{"compound": "NaAgAlBS₄", "space_group": "C2, no. 5", "method": "DFT-PBEsol", "average volume per atom [Å3/atom]": 19}
{"compound": "Ge6TeSe3S2", "space_group": "P1", "method": "PET-MAD-S 1.6 (machine-learned potential)", "remark": "doubtful: it relaxed to a cell whose proportions differ from the given one's by over 8%", "Voigt–Reuss–Hill shear modulus [GPa]": 15.08, "VRH Young's modulus [GPa]": 37.05, "ω_max(Γ) of the simulation cell [cm⁻¹]": 257.1, "polycrystalline Poisson's ratio ν (Hill average)": 0.228, "speed of sound (longitudinal, polycrystalline) [km s⁻¹]": 2.942, "transverse sound velocity vt of the polycrystalline aggregate [km s⁻¹]": 1.746}
{"compound": "Ba₂UZnO₆", "space_group": "Fm3̄m, no. 225", "method": "DFT-HSE06", "calculated largest energy gap near the Fermi level [eV]": 3.630, "calculated gap between the highest occupied and lowest unoccupied levels [eV]": 3.630}
{"compound": "Sr₅Ag₃", "space_group": "Fmmm, no. 69", "system": "neutral Ag self-interstitial (Agᵢ), 32-atom cell", "method": "DFT-PBEsol", "density of states N(E) averaged over approximately EF ± 0.4 eV [states/eV per atom]": 0.686}
{"compound": "Mg₃Sc₅MnSi₆", "space_group": "Amm2, no. 38", "system": "close pair", "method": "DFT-r2SCAN", "density of states N(E) averaged over approximately EF ± 0.4 eV [states/eV per atom]": 0.390, "spin polarization around the Fermi energy [%]": 9.68, "total magnetic moment per cell [Bohr magnetons]": 7.173, "highest spin magnetic moment among all atomic sites [Bohr magnetons]": 3.995, "defect–defect interaction energy (negative if attractive) [eV]": -0.159}
{"compound": "AuAgCuIn", "space_group": "P3m1, no. 156", "system": "neutral Ag vacancy (VAg), 36-atom cell", "method": "DFT-r2SCAN", "remark": "doubtful: the cells may differ in a second way, such as a distortion that only some of them made, so their differences needn't come from the stated change", "maximum change in position of a host atom [Å]": 0.320}
{"compound": "Hf₅Pt₃", "space_group": "I4/mcm, no. 140", "system": "neutral Hf vacancy (VHf) (15-fold site), 32-atom cell, Hf-rich", "method": "DFT-PBEsol", "formation energy [eV]": 2.7}
{"compound": "NiAgIn₄", "space_group": "P4/mmm, no. 123", "system": "neutral In vacancy (VIn), 24-atom cell, from the pure elements", "method": "DFT-HSE06", "remark": "doubtful: it includes the strain energy of another functional's geometry", "formation energy [eV]": 1.3}
{"compound": "LuPo(110) slab", "space_group": "Fm3̄m, no. 225", "system": "10.9 Å film", "method": "r²SCAN+SOC", "calculated bandgap [eV]": 0.0}
{"compound": "Sr₂PdCuAs₄", "space_group": "Amm2, no. 38", "method": "DFT-HSE06", "remark": "doubtful", "density of states N(E) averaged over approximately EF ± 0.2 eV [states/eV per atom]": 0.337}
{"compound": "YPt3P", "space_group": "I4mm", "method": "DFT-HSE06", "remark": "doubtful: it includes the strain energy of another functional's geometry", "formation energy from the elements [eV/atom]": -1.2}
{"compound": "SrCaSiO4", "space_group": "P21/m", "method": "GW (G0W0@r²SCAN)", "calculated largest energy gap near the Fermi level [eV]": 6.908, "calculated gap between the highest occupied and lowest unoccupied levels [eV]": 6.908}
{"compound": "CaSb2O4", "space_group": "C2/m", "system": "sheet, 2 layers", "method": "rVV10", "electron effective mass m* [m_e]": 0.64}
{"compound": "CaCu₂Al₂(100) slab", "space_group": "I4/mmm, no. 139", "system": "8.3 Å film", "method": "DFT-PBEsol", "remark": "doubtful", "density of states N(E) averaged over approximately EF ± 0.2 eV [states/eV per atom]": 0.532}
{"compound": "Y₂Ni₃Cu", "space_group": "P6₃/mmc, no. 194", "system": "neutral Cu antisite on the Y site (CuY), 36-atom cell", "method": "DFT-PBEsol", "density of states N(E) averaged over approximately EF ± 0.4 eV [states/eV per atom]": 0.618}
{"compound": "Sc₂C₃N₆", "space_group": "C2/m, no. 12", "system": "neutral Sc vacancy (VSc), 33-atom cell, from the pure elements", "method": "DFT-PBEsol", "formation energy [eV]": 10.1}
{"compound": "VSn", "space_group": "I4/mmm", "system": "(001) surface, 7.4 Å film", "method": "DFT-r2SCAN", "vacuum work function [eV]": 4.5}
{"compound": "ordered HgS₀.₅Se₀.₅(110) slab", "space_group": "I4̄2d, no. 122", "system": "10.6 Å film", "method": "TASK", "electron affinity (EA) [eV]": 4.6}
{"compound": "Si₂CGe", "space_group": "Pmc2₁, no. 26", "system": "neutral C vacancy (VC) (site 2 of 2), 32-atom cell", "method": "DFT-HSE06", "density of states N(E) averaged over approximately EF ± 0.4 eV [states/eV per atom]": 0.127}
{"compound": "MoTlOCl₄", "system": "P replacing O (PO) in a sheet, 1 in 4", "method": "DFT-PBEsol", "ionisation energy [eV]": 6.0}
{"compound": "Ca₅Ag₂Al", "space_group": "Fmmm, no. 69", "system": "Sn replacing Al (SnAl), 1 in 4", "method": "PET-OMat-S (machine-learned potential)", "energy of substitution [eV]": -1.3}
{"compound": "Mg₆RhIn₂", "space_group": "P31m, no. 157", "system": "neutral Rh antisite on the In site (RhIn), 54-atom cell", "method": "DFT-r2SCAN", "mean radial displacement of the defect's first coordination shell (positive outward) [Å]": -0.177, "maximum change in position of a host atom [Å]": 0.273}
{"compound": "CaCo₂N₂", "space_group": "I4/mcm, no. 140", "method": "DFT-PBEsol", "ω_max(Γ) of the simulation cell [cm⁻¹]": 1004}
{"compound": "Zn₃CdAs₄O₁₄", "space_group": "P1, no. 1", "method": "DFT-HSE06", "calculated bandgap [eV]": 3.9}